At the ωB97M-V//r²SCAN+rVV10 level, the reaction Zr(dmae)* + 3 F* → Zr vacancy + ZrF3(dmae)(g) (dmae = 2-dimethylaminoethoxide) at a top Zr atom (originally bonded to 6 F; already out on the surface, 6.4 Å from its lattice site) on surface-fluorinated monoclinic ZrO<sub>2</sub>(-111) (F coverage: 18.0 atoms/nm²) (rebuilt surface, 1.33 nm² simulation cell) (remark: not checked against measurements; the surface has many rebuilt forms, and lower ones may exist; the surface is metastable, as it has a lower form) shows an etch product desorption energy of 3.30 eV.